DFT results

alpha-aluminum oxide [R-3c], Ir_i, overall spin moment 1 μB when the defect charge is 0, 0 μB when it is -1, metastable arrangement when it is 0 | HISS (remark: one charge is never the lowest (negative U); such values missed their lab check) | E_em^vert (e⁻ capture, initial q = 0) 1.86 eV | vertical excitation energy from the defect level to the CBM, initial charge state -1 5.45 eV | classical (Franck-Condon) emission energy for radiative hole capture at charge -1 4.00 eV | vertical absorption energy for exciting a valence band electron to the defect at charge 0 7.59 eV